crystal, case, method, remark, oxygen-17 quadrupolar coupling C_Q [MHz], quadrupolar asymmetry parameter η_Q
a-InGaZnO4, "O atom (bonded to 2 Ga and 1 Zn; 3.09 Å from the defect) at an O vacancy (charge +2; the missing O was bonded to 2 Ga and 1 Zn; nearest metals Zn at 1.6 Å, Ga at 2.3 Å, Ga at 2.3 Å, Ga at 2.6 Å and Ga at 3.2 Å)", r2SCAN, "such values missed their lab check; a learned potential made the glass; the sign means little, as η is near 1", -4.05, 0.90